Computed values

formula & space group & case & method & result \\
\hline
Cr2N & P4_2/mnm, No. 136 & - & PBEsol+DMFT & largest long-lived d-shell local moment in the paramagnetic state 0.605 μ_B; largest instantaneous d-shell moment m_inst 2.092 μ_B; quasiparticle mass enhancement 1.690 \\
Nb2Ti2C3 & R-3m, No. 166 & - & PBEsol+DMFT & largest long-lived d-shell local moment in the paramagnetic state 0.114 μ_B; largest instantaneous d-shell moment m_inst 1.656 μ_B; quasiparticle mass enhancement 1.117 \\
FeCo & C2/m, No. 12 & -1.5% biaxial strain in the (001) plane & PBEsol+DMFT & largest long-lived d-shell local moment in the paramagnetic state 0.603 μ_B; largest instantaneous d-shell moment m_inst 1.921 μ_B; quasiparticle mass enhancement 1.694 \\
Sc4RhCu2Pb & R-3m & on the lattice of Sc4RhCu2Ga & PBEsol+DMFT & largest long-lived d-shell local moment in the paramagnetic state 0.032 μ_B; largest instantaneous d-shell moment m_inst 1.191 μ_B; quasiparticle mass enhancement 1.004 \\
Mn2C & Pnnm, No. 58 & +1.6% uniaxial strain along [010], other dimensions held & PBEsol+DMFT & largest long-lived d-shell local moment in the paramagnetic state 1.098 μ_B; largest instantaneous d-shell moment m_inst 2.236 μ_B; quasiparticle mass enhancement 2.413 \\
PtPd2W & I4/mmm, No. 139 & +1.5% biaxial strain in the (001) plane & PBEsol+DMFT & largest long-lived d-shell local moment in the paramagnetic state 0.011 μ_B; largest instantaneous d-shell moment m_inst 0.794 μ_B; quasiparticle mass enhancement 1.011 \\
MnCrSc2CSi2 & Cm, No. 8 & Cm order with 33% unlike pairs & PBEsol+DMFT & largest long-lived d-shell local moment in the paramagnetic state 0.902 μ_B; largest instantaneous d-shell moment m_inst 2.119 μ_B; quasiparticle mass enhancement 1.671 \\
AuCoBa2N2 & Pmmm, No. 47 & - & PBEsol+DMFT & largest long-lived d-shell local moment in the paramagnetic state 1.642 μ_B; largest instantaneous d-shell moment m_inst 1.937 μ_B \\
Au2AgCuBa4O8 & I4/mmm, No. 139 & at 10 GPa & PBEsol+DMFT & largest long-lived d-shell local moment in the paramagnetic state 0.039 μ_B; largest instantaneous d-shell moment m_inst 0.760 μ_B; quasiparticle mass enhancement 1.011 \\
PtCr & P4/mmm, No. 123 & - & PBEsol+DMFT & largest long-lived d-shell local moment in the paramagnetic state 1.957 μ_B; largest instantaneous d-shell moment m_inst 2.777 μ_B; quasiparticle mass enhancement 3.713 \\
Pd5Ni5Fe2 & Pmmm, No. 47 & Pmmm order with 67% unlike pairs & PBEsol+DMFT & largest long-lived d-shell local moment in the paramagnetic state 2.918 μ_B; largest instantaneous d-shell moment m_inst 3.039 μ_B \\
TiMn2S4 & Cm, No. 8 & +1.6% biaxial strain in the (001) plane & PBEsol+DMFT & largest long-lived d-shell local moment in the paramagnetic state 4.366 μ_B; largest instantaneous d-shell moment m_inst 4.427 μ_B \\
ZnCo2Mn & Fm-3m, No. 225 & - & PBEsol+DMFT & largest long-lived d-shell local moment in the paramagnetic state 3.182 μ_B; largest instantaneous d-shell moment m_inst 3.417 μ_B \\
MoTi4Se8 & C2/m, No. 12 & - & PBEsol+DMFT & largest long-lived d-shell local moment in the paramagnetic state 1.386 μ_B; largest instantaneous d-shell moment m_inst 2.113 μ_B \\
PdCo4Fe & P6/mmm, No. 191 & - & PBEsol+DMFT & largest long-lived d-shell local moment in the paramagnetic state 2.434 μ_B; largest instantaneous d-shell moment m_inst 2.706 μ_B \\
CoZr2As2 & P6_3/mmc, No. 194 & - & PBEsol+DMFT & largest long-lived d-shell local moment in the paramagnetic state 0.517 μ_B; largest instantaneous d-shell moment m_inst 1.407 μ_B; quasiparticle mass enhancement 1.909 \\